Computed values

At the transition-state theory on r2SCAN+rVV10 level, the reaction RuO4 → RuO3* + O* at a full inhibitor layer of CF3COOH (bound by CF3COOH → C2O2F3* + ½ H2; 5.6 per nm²) on bare TiN(100) (1.78 nm² cell, gas at 10 Pa) (remark: not checked against measurements; from a constrained structure, not a true saddle; other bonds change too; the inhibitors move aside, over an unknown barrier; the top is only an upper limit; the top may be a constrained point on the way into the layer; with estimated vibrations) shows a log10(k_−1/s⁻¹) for the reverse step at 250 °C of -1.1.

According to r2SCAN+rVV10, the reaction O-H* + Cu(dmap)2 → O-Cu(dmap)* + Hdmap (Cu(dmap)2 = bis(1-dimethylamino-2-propoxo)copper) at a full inhibitor layer of (dimethylamino)trimethylsilane (bound by SiMe3(NMe2) + H* → SiC3H9* + C2H7N; 0.7 per nm²) on model SiOCH: methylated a-SiO₂, 2.8 Si-CH₃ nm⁻², 1.4 OH nm⁻² (slab cell with a surface area of 1.45 nm²) (remark: one patch of a glass that a learned potential made; the slab may have a lower form) has a transition-state H-O distance of the reacting pairs, shorter of the two of 1.06 Å, a longer of the two reacting H-O distances at the TS of 1.42 Å, a transition-state Cu-O distance of the reacting pairs, shorter of the two of 2.13 Å, a longer of the two reacting Cu-O distances at the TS of 2.37 Å and a reacting Cu-N distance at the transition state of 2.05 Å.

According to transition-state theory on r2SCAN+rVV10, HfCl4 adsorbed on a full inhibitor layer of ethanol (bound by EtOH → C2H5O* + ½ H2; 5.7 per nm²) on bare Ru(0001) slab (1.57 nm² supercell, gas pressure 10 Pa) (remark: not checked against measurements; it binds more strongly between the inhibitors; with estimated vibrations) has a log₁₀ of the equilibrium fractional surface coverage of the undissociated molecule at 250 °C, reactions excluded of -9.9.

At the transition-state theory on ωB97M-V//r2SCAN+rVV10 level, tetrakis(dimethylamido)hafnium adsorbed on a full inhibitor layer of (dimethylamino)trimethylsilane (bound by SiMe3(NMe2) + H* → SiC3H9* + C2H7N; 3.1 per nm²), less one molecule per cell, on HfO₂(1̄11) (monoclinic, hydroxylated, terminal OH 2.3/nm², bridging OH 2.3/nm²) (slab cell with a surface area of 1.31 nm²) (remark: not checked against measurements; the reference layer relaxed to a lower form; with estimated vibrations) shows a log10 of the rate constant for non-dissociative desorption in s⁻¹ at 150 °C of 10.6 and a log10 of the rate constant for non-dissociative desorption in s⁻¹ at 250 °C of 12.2.

At the optB88-vdW//r2SCAN+rVV10 level, tricarbonyl(trimethylenemethane)ruthenium adsorbed on a full inhibitor layer of butanethiol (bound by BuSH + NH2* → C4H9S* + NH3; 3.4 per nm²), less one molecule per cell, on Si(100)-(2×1) surface with one NH₂ and one H per dimer and all NH₂ groups aligned on one side of the row (slab cell with a surface area of 1.18 nm²) (remark: not checked against measurements) shows a molecular adsorption energy (negative if bound) of -0.82 eV.

At the rev-vdW-DF2//r2SCAN+rVV10 level, diethylzinc adsorbed on a full inhibitor layer of aniline (bound by aniline + OH* → C6H6N* + H2O; 4.5 per nm²) on amorphous Al₂O₃ surface with an OH density of 7.2 nm⁻² (slab cell with a surface area of 1.11 nm²) (remark: not checked against measurements; one patch of a glass that a learned potential made; the slab has a lower form) shows a molecular adsorption energy (negative if bound) of -0.40 eV.

At the r2SCAN+rVV10 level, the reaction C4H9S* → C4H8 + S* + H* at a full inhibitor layer of butanethiol (bound by BuSH → C4H9S* + ½ H2; 5.3 per nm²) on tungsten (110) surface with an ordered (2×1) oxygen adlayer in three-fold hollows at half-monolayer coverage (slab cell with a surface area of 1.70 nm²) shows a d_TS(H–O) of the bond formed in the reaction of 1.33 Å, a d_TS(S–C) of the bond cleaved in the reaction of 2.58 Å, a d_TS(C–H) of the bond cleaved in the reaction of 1.29 Å and a TS imaginary frequency (lower bound) of 1274 cm⁻¹.

At the transition-state theory on optB88-vdW//r2SCAN+rVV10 level, the reaction Ru(EtCp)(C7H8)* + H2 → RuH(C7H8)* + EtCpH on wurtzite CoO(0001) with 5.7 bridging OH per nm² (a model of cobalt's native oxide), carrying the product of Ru(EtCp)2 → C14H17Ru* + H* (by C-H scission, and then H2O leaves to the gas, taking the surface's OH with it) (1.40 nm² cell, gas at 10 Pa) (remark: not checked against measurements; a higher saddle may lie on the way; a lower path may exist; a spin crossing wasn't calculated; other bonds change too; the precursor's own reaction is doubtful; this method nearly closes the oxide's gap) shows a log10 of the net rate per site in s⁻¹ at 150 °C, ignoring competing reactions of -14.9, a log10 of the net rate per site in s⁻¹ at 250 °C, ignoring competing reactions of -10.5, a log10 of the net rate per site in s⁻¹ at 350 °C, ignoring competing reactions of -7.7 and a log10 of the net rate per site in s⁻¹ at 450 °C, ignoring competing reactions of -6.0.

At the rev-vdW-DF2//r2SCAN+rVV10 level, the reaction MoO2Cl2 → MoOCl2* + O* at a full inhibitor layer of CF3C2H4SH (bound by CF3C2H4SH → C3H4SF3* + ½ H2; 5.9 per nm²), less one molecule per cell, on bare Mo(110) slab (slab cell with a surface area of 1.54 nm²) (remark: not checked against measurements; the inhibitors move aside, over an unknown barrier; the reference layer relaxed to a lower form; the top may be a constrained point on the way into the layer) shows a transition-state energy relative to the separated reactants of 0.70 eV and a ΔE_TS, inhibited minus uninhibited surface, each at its best site of 5.34 eV.

According to rev-vdW-DF2//r2SCAN+rVV10, the reaction O-[C6H11]* + MoO2Cl2 → O-MoOCl2(O[C6H11])* at a full inhibitor layer of 3-hexyne (bound by hexyne + H* → C6H11*; 2.7 per nm²) on a-WO₃ with 4.1 OH/nm² (W native oxide model) (slab cell with a surface area of 1.46 nm²) (remark: not checked against measurements; a surface atom is drawn up, over an unknown barrier; from a constrained structure, not a true saddle; its electronic state is in doubt; one patch of a glass that a learned potential made) has a transition-state energy relative to the separated reactants of 2.39 eV and an activation energy from the adsorbed state of 2.83 eV.

According to rev-vdW-DF2//r2SCAN+rVV10, Si(NCO)4 adsorbed on a full inhibitor layer of aniline (bound by aniline → C6H6N* + ½ H2; 5.4 per nm²) on bare Cu(111) (1.48 nm² cell) (remark: not checked against measurements) has a molecular adsorption energy (negative if bound) of -0.38 eV.

At the rev-vdW-DF2//r2SCAN+rVV10 level, the reaction O-H* + Ru(EtCp)2 → O-Ru(EtCp)* + EtCpH (Ru(EtCp)2 = bis(ethylcyclopentadienyl)ruthenium) at a full inhibitor layer of (dimethylamino)trimethylsilane (bound by SiMe3(NMe2) + H* → SiC3H9* + C2H7N; 2.7 per nm²), less one molecule per cell, on amorphous MoO3 with 4.1 OH per nm² (a model of molybdenum's native oxide) (1.46 nm² cell) (remark: not checked against measurements; a lower path may exist; from a constrained structure, not a true saddle; one patch of a glass that a learned potential made) shows a transition-state energy relative to the separated reactants of 1.33 eV, an activation energy from the adsorbed state of 2.40 eV and a ΔE_TS, inhibited minus uninhibited surface, each at its best site of 1.31 eV.

At the transition-state theory on rev-vdW-DF2//r2SCAN+rVV10 level, the reaction Hf(NMe2)4 → C8H23HfN4* + H* (by C-H scission; Hf(NMe2)4 = tetrakis(dimethylamido)hafnium) at a full inhibitor layer of pyridine (bound by pyridine → C5H4N* + ½ H2; 4.2 per nm²) on bare Pt(111) slab (1.67 nm² supercell, gas pressure 10 Pa) (remark: not checked against measurements; no saddle was found; the inhibitors move aside, over an unknown barrier; the products lie above the transition state; with estimated vibrations) shows a base-10 logarithm of the reactive sticking coefficient, 250 °C of -18.9.

According to transition-state theory on ωB97M-V//r2SCAN+rVV10, the reaction N-H* + Ru(EtCp)2 → N-Ru(EtCp)* + EtCpH (Ru(EtCp)2 = bis(ethylcyclopentadienyl)ruthenium) at a full inhibitor layer of phenol (bound by phenol → C6H5O* + H*; 1.7 per nm²) on NH₂/NH-terminated amorphous Si₃N₄ (4.3 NH₂/nm², 4.3 NH/nm²) (1.16 nm² supercell, gas pressure 10 Pa) (remark: not checked against measurements; its edge-sharing tetrahedra may be unusually reactive; one patch of a glass that a learned potential made; the slab has a lower form; with estimated vibrations) has an activation energy of the reaction from the adsorbed state, from the local Arrhenius slope at 250 °C of 3.15 eV, a base-10 logarithm of the unimolecular rate constant from the adsorbed state in s⁻¹ at 250 °C of -17.4, a log10(k_−1/s⁻¹) for the reverse step at 250 °C of 6.1, an Arrhenius-form activation energy for release of the gaseous product from the surface at 250 °C of 0.59 eV, a 250 °C desorption rate constant of the gaseous product, as log10(k/s⁻¹) of 12.7 and a base-10 logarithm of the reactive sticking coefficient, 250 °C of -25.1.

According to transition-state theory on r2SCAN+rVV10, the reaction Ru(chd)(CO)3 → C9H7O3Ru* + H* (by C-H scission, on the surface's metal atoms; Ru(chd)(CO)3 = tricarbonyl(1,3-cyclohexadiene)ruthenium) on pristine cubic TaN(100), distorted (1.54 nm² supercell, gas pressure 10 Pa) (remark: this method missed its lab check on sticking probabilities; a structure isn't fully relaxed; assumes that the H is carried off; its electronic state is in doubt; other bonds change too; the ideal slab's distortion is peculiar to this cell) has a log10 of the net rate per site in s⁻¹ at 150 °C, ignoring competing reactions of -1.1, a log10 of the net rate per site in s⁻¹ at 250 °C, ignoring competing reactions of 1.6, a log10 of the net rate per site in s⁻¹ at 350 °C, ignoring competing reactions of 3.4 and a log10 of the net rate per site in s⁻¹ at 450 °C, ignoring competing reactions of 4.0.

At the transition-state theory on rev-vdW-DF2//r2SCAN+rVV10 level, the reaction Ge-H* + MoO2Cl2 → Ge-(MoO2Cl2·H)* on Si₀.₅Ge₀.₅(100)-(2×1) slab with one H adsorbed on each atom of the surface dimers (1.22 nm² supercell, gas pressure 10 Pa) (remark: this method missed its lab check on sticking probabilities; one random arrangement of the alloy; with estimated vibrations) shows a base-10 logarithm of the unimolecular rate constant from the adsorbed state in s⁻¹ at 250 °C of 4.0.